According to PBEsol, SiO2 (space group P21) (under an applied pressure of 8 GPa) has a min. optical phonon freq. at Γ (imag. as negative) of 54.11 cm^-1, a mean electronic dielectric constant ε∞ of 2.563 and a n∞ (orientational average) of 1.601. When SiO2 (phase not stated) at ambient pressure is measured, the electronic permittivity is 2.3 (square of refractive index). When SiO2 (quartz, P3121) at ambient pressure is measured, the refractive index is 1.55 (rounded).

According to PET-OMat-S (machine-learned potential), Hg4Ce3Sr (space group Im-3m) has a K0 of 52 GPa.

At the PBEsol level, ordered Mg0.5Zn0.5Te (space group P-4m2) shows an ε(0) of 9.7.

According to PBEsol, RbScTe2 (space group R-3m) has a min. optical phonon freq. at Γ (imag. as negative) of 67.70 cm^-1.

According to PBEsol, BaLi2SiTe3Se (space group Cm) has a min. optical phonon freq. at Γ (imag. as negative) of 45.27 cm^-1.

According to HSE06, Cd3In3Bi3SeS2 (space group Cm) has a ΔHf of -0.34 eV/atom.

At the PBEsol level, Ti2ScNaO6 (space group R3) (remark: doubtful) shows a conduction-band effective mass of 1.63 m_0.

According to r2SCAN, Al2GaIn2Sb5 (space group R3m) has a ΔHf of -0.23 eV/atom.

According to r2SCAN, Heusler SnNi2V (space group Fm-3m) has a ΔHf of -0.12 eV/atom.

According to PBEsol, K2HOCl (space group P21/m) has a mean atomic volume of 20.5 Å3/atom.

At the PET-OMat-S (machine-learned potential) level, Al5GaP5Sb (space group P3m1) shows a K0 of 72 GPa.

According to mBEEF, ScCd2BiO6 (space group R3) has a mean atomic volume of 13.2 Å3/atom.

At the PET-OMat-S (machine-learned potential) level, ordered HgAs0.25P1.75 (space group P1) shows a mean atomic volume of 24.4 Å3/atom.

According to r2SCAN+D3(BJ), Cu2YLaO4 (space group P-3m1) has a conduction-band effective mass of 0.85 m_0.

At the HSE06 level, Ga4NAs2Sb (space group I-42m) (under an applied pressure of 0.5 GPa) shows a calculated bandgap of 1.07 eV.

According to B1WC, SrLiNaSiO4 (space group I-4) (biaxial ε∥ = -1%, (001) plane) has a calculated smallest valence-to-conduction band gap at the same k-point of 6.562 eV.